[rev-vdW-DF2] the reaction Hf(N(CH3)2)4(NH2)* + H* → Hf(N(CH3)2)3(NH2)* + HN(CH3)2* on Hf/N-terminated HfN(100) (remark: a much lower path may exist): transition-state Hf–N bond length for the bond being broken = 3.39 Å, N-H separation at the saddle point for the nascent bond = 1.45 Å, ν_imag of the transition state (magnitude, slab frozen) = 717 cm-1, q_ads(TS), net Bader charge = -0.75 e, E_ZPE(TS) − E_ZPE(IS) = -0.01 eV